## GeTiO4 (Cc), -2% biaxial strain in the (100) plane
HSE12 results
cell volume per atom: 20.7 Å^3/atom

## InCuOS (R-3m)
MACE-MPA-0 (machine-learned potential) results
lowest ω_opt(Γ) (< 0 if imaginary): 39.97 1/cm